Computed values

shorted FeCAP made of (001)-oriented Pca21 Hf$_{0.5}$Zr$_{0.5}$O$_{2}$ and Au(111) electrodes, 8 cation planes thick, ordered alloy, fcc Au strained to fit the film, abrupt single-domain model, polarization counted from cubic fluorite, polarized from bottom to top, with one O moved from the film's outermost layer into the electrode at the bottom interface, one per 79 Å², neutral cell, planes counted from the interface that the polarization points away from by r2SCAN+rVV10 (remark: not checked against measurements; an electrode reconstructed) → g(E$_{F}$) for cation layer 7 0.0034 per eV per cation, g(E$_{F}$) for cation layer 8 0.054 per eV per cation
amorphous In-Ga-Zn oxide (In:Ga:Zn = 2:1:3), In atom (bonded to 5 O; 2.94 Å from the defect) at interstitial H (charge -1; as H on metal; nearest metals In at 1.9 Å, In at 2.5 Å, In at 2.5 Å, Zn at 2.5 Å and Ga at 2.7 Å) by r2SCAN meta-GGA (remark: not checked against measurements; a learned potential made the glass; usually not the lowest form at this charge; without the cell's charged background, about 0.2 eV higher per unit of positive charge; with the core hole its sign may differ) → initial-state In 1s binding energy relative to the average for indium in the defect-free film -0.23 eV, initial-state In 1s core-level shift (CLS) from the same atom's binding energy in the pristine structure -0.01 eV
acid-mediated hydrolysis of the silicon–fluorine bond by aqueous H$_{3}$O⁺ on a halogen-etched silicon surface modeled as a Si(SiH$_{3}$)$_{3}$–F cluster, 2 extra explicit H2O, [etchant] = 1 M, direct route, no adduct by ωB97M-V/C-PCM//B3LYP-D4 (remark: this method missed its lab check; probably too high, as the hydronium must stay beside the bond) → ΔG‡ at 25 °C (maximum rise in G from the reactants or any prior minimum) 82.1 kJ mol⁻¹, lg(k/s⁻¹) per bond from Eyring theory at 25 °C and c(etchant) = 1 mol/L -1.6
reaction Rh(CH2CHCHCH2)(Cp)* → Rh(CH2CHCHCH2)* + (Cp)* on Rh(211) precovered with 7.9 NH per nm², A = 1.78 nm² by RPBE//rev-vdW-DF2 → apparent activation barrier, referenced to the gas-phase reactant 2.41 eV
ligand-exchange pathway from SiF$_{4}$ + SiH$_{2}$I$_{2}$ to SiF$_{3}$I + SiH$_{2}$FI in the gas phase by transition-state theory with Eckart tunneling on PW6B95-D3(BJ)//ωB97X-D3(BJ) (remark: not checked against measurements) → log10(k$_{∞}$/cm³ molecule⁻¹ s⁻¹) at 100 °C -36.2, log10(k$_{∞}$/cm³ molecule⁻¹ s⁻¹) at 200 °C -31.5, log10(k$_{∞}$/cm³ molecule⁻¹ s⁻¹) at 300 °C -28.5, log10(k$_{∞}$/cm³ molecule⁻¹ s⁻¹) at 400 °C -26.3
the reaction Ti(N(CH3)2)2Cl2* → Ti(N(CH3)2)Cl2* + N(CH3)2* on Al-terminated γ-TiAl(110) precovered with 17.5 Al per nm², 1.37 nm² cell by optB88-vdW//rev-vdW-DF2 (remark: the same calculation in rev-vdW-DF2 missed its lab check on clean surfaces' barriers) → activation energy (E$_{a}$) relative to the adsorbed reactant state 0.39 eV, apparent activation barrier, referenced to the gas-phase reactant -1.25 eV, difference in gas-referenced transition-state energy between the covered and clean surfaces (covered − clean) 0.48 eV
gas-phase reaction between OsO$_{4}$ and SiH$_{2}$Cl$_{2}$ yielding the addition product OsO$_{3}$(SiH$_{2}$ClO)Cl by PW6B95-D3(BJ)//ωB97X-D3(BJ) (remark: not checked against measurements) → enthalpy change of the reaction at 298 K 53.2 kJ mol⁻¹
GaAlAs$_{2}$:C (P-4m2, [C] = 6.8×10²⁰ cm⁻³, 6.25% of Al sites), neutral dopants arranged periodically in an ordered alloy, fixed undoped r2SCAN cell, without spin-orbit interaction by LAK on r2SCAN geometries (remark: not checked against measurements) → C contribution to the conduction band minimum 1.9 %, conduction-band-edge spin splitting ΔE$_{c}$ (minority − majority) 0.026 eV
α-cristobalite SiO$_{2}$(101) slab with single (Q3) silanols at a coverage of 4.9 nm⁻², surface O atom (bonded to Si, and to Fe of the adsorbate; 0.3 Å below the adsorbate-free surface's top heavy atom) beside the adsorbed product of the step O-Fe(C5H5)* + HCOOH → O-Fe(O2CH)* + CpH (earlier: FeCp2 binds at O-H and loses Cp as CpH), adsorbed at a surface density of 0.61 × 10¹⁴ per cm² by r2SCAN ΔSCF on r2SCAN+rVV10 geometries (remark: its lab check passed, but had no case like this; the product may have lower forms) → initial-state part of BE(O 1s) − BE(substrate O 1s) -1.03 eV
MgO [Fm-3m], N on O's site, net spin 0 μB at charge +3 and 1 μB at charge +2 by r2SCAN meta-GGA (remark: it has rearranged away from the named sites; the spin is unsure; one charge is never the lowest (negative U); the carrier changes its orbital on the way; one vibration describes it poorly; one charge would lose its carrier to a band; such barriers missed their lab check, and real ones can be far lower) → classical barrier for hole capture at charge state +2 (configuration-coordinate diagram) 1.31 eV
hydroxylated (010) surface of β-Ga$_{2}$O$_{3}$ with OH densities of 5.8 nm⁻² (terminal) and 5.8 nm⁻² (bridging), O atom (in C4H10GaO3; bonded to H and O; donating an H bond to O) of the adsorbed product of the step O-GaEt2* + O3 → O-GaEt(CH2CH2-OOOH)* (earlier: GaEt3 binds at O-H and loses Et as C2H6), adsorbed at a surface density of 0.73 × 10¹⁴ per cm² by r2SCAN ΔSCF on r2SCAN+rVV10 geometries (remark: its lab check passed, but had no case like this; the product may have lower forms) → initial-state part of BE(O 1s) − BE(substrate O 1s) 1.72 eV
migration of F along a Σ3 [1$\bar{1}$0](112) symmetric tilt grain boundary in fcc-Al by r2SCAN meta-GGA (remark: this method missed its lab check) → activation energy Q for diffusion parallel to [1$\bar{1}$0], incl. any defect formation 0.24 eV, activation energy Q for diffusion parallel to [11$\bar{1}$], incl. any defect formation 0.72 eV, activation energy in the easiest direction minus the bulk value -0.63 eV, Q$_{gb}$,min − Q$_{bulk}$ + E$_{seg}$ -1.18 eV
isolated Al$_{2}$O$_{3}$(001) slab of 6 cation layers built from the θ phase (C2/m), hkl for a 11.8 × 2.9 × 5.6 Å cell, 2×1 in-plane cell, +5 H$_{2}$O per face per 34 Å² by one-shot HSE06 on r2SCAN+rVV10 orbitals and geometries (remark: the same calculation in r2SCAN+rVV10 missed its lab check) → total-energy change on adsorption per H$_{2}$O added to the pristine slab (negative if stabilizing) -1.199 eV
near-interface V_Ga, fully strained (pseudomorphic) Al$_{0.25}$Ga$_{0.75}$N on GaN(0001), 1.6 Å inside GaN from its N-polar (000$\bar{1}$) interface with Al$_{0.25}$Ga$_{0.75}$N (interface 2), bonded to 4 N by TASK (remark: one site in one model; a metastable level in HSE06; the defect moves or rebonds away from this site; the same calculation in HSE06 missed its lab check) → defect transition level (+3/+2) above E$_{V}$ of GaN 0.74 eV
CH$_{3}$CH(CH$_{3}$)NCHCH adspecies on the Al termination of NiAl(100) by rev-vdW-DF2 → d$_{min}$(C–Al), adsorbate C to surface Al 2.04 Å, d$_{min}$(N–Al), adsorbate N to surface Al 1.95 Å, length of the longest C-C bond within the adsorbed species 1.53 Å, d$_{max}$(C-N) within the adsorbate 1.49 Å
Ru(10$\bar{1}$0) bearing 1.1 terrace F per nm², etch step *RuO2 + *F → RuO2F(g) (the Ru is an adatom, and takes F from the terrace), cell area 0.92 nm² by RPBE//r2SCAN+rVV10 (remark: not checked against measurements; its electronic state is in doubt; r2SCAN+rVV10's magnetism here may be an artefact) → activation energy 0.64 eV, backward barrier from the adsorbed product state 0.27 eV